Experimentally, Fe (fcc, Fm-3m) has an ordered moment of 0.7 μB (for Fe, metastable fcc phase). With RPBE, we obtain for iron (Fe) (#139) a density of states within about 0.4 eV of the Fermi level of 1.257 states/eV per atom and a largest spin moment on one atom of 1.651 μB.

Calculations on In6AlSb7 (R3) with SevenNet-l3i5 (machine-learned potential) yield a volume of 35.6 Å³/atom.